DFT results

According to DFT (r2SCAN), cadmium substituting for gallium next to germanium substituting for gallium (Cd(Ga)–Ge(Ga)) in wurtzite gallium nitride (charge 0) has a Bader charge of N (one atom 1.2 Å from the defect's centre) of -1.59 e, a Bader charge of N (mean over 2 atoms 2.5 Å from the defect's centre) of -1.61 e, a Bader charge of N (mean over 2 atoms 2.7 Å from the defect's centre) of -1.59 e, a Bader charge of Ga (one atom 2.8 Å from the defect's centre) of 1.62 e, a Bader charge of N (one atom 3.4 Å from the defect's centre) of -1.61 e and a Bader charge of N (one atom 3.6 Å from the defect's centre) of -1.58 e.
At the r2SCAN on r2SCAN+rVV10 geometries level, a surface N atom (bonded to 4 Al; 0.1 Å below the adsorbate-free surface's top heavy atom) beside intact adsorbed Mo(CO)6 on bare AlN(10-10) (coverage 1.08 per nm²) (remark: a bond of the surface opens) shows a Bader charge of N (ground state) of -2.39 e and a Bader charge of N (with the core hole, counting its charge) of -1.75 e.
At the r2SCAN on r2SCAN+rVV10 geometries level, an N atom (in H3N2Ni; bonded to 2 H, N and Ni) of the adsorbed product of the step O-Ni(acac)* + N2H4 → O-Ni(NHNH2)* + Hacac (earlier: Ni(acac)2 binds at O-H and loses acac as Hacac) on α-cristobalite SiO2(101) with 4.9 single silanols per nm² (coverage 0.61 per nm²) (remark: the product may have lower forms) shows a Bader charge of N (ground state) of -0.82 e, a Bader charge of N (with the core hole, counting its charge) of -0.97 e and an adsorbate's gain of Bader electrons with the core hole (which overstates the charge transfer) of 0.26.
According to DFT (r2SCAN), germanium substituting for silicon next to germanium substituting for silicon (Ge(Si)–Ge(Si)) in β-silicon nitride (charge -2, atom: N with 1 Si at 1.68 Å and 2 Ge at 1.78 to 1.97 Å, 1.8 Å from the defect) has a Bader charge of N (ground state) of -1.87 e and a change in the Bader charge of N (from the perfect crystal) of 0.46 e.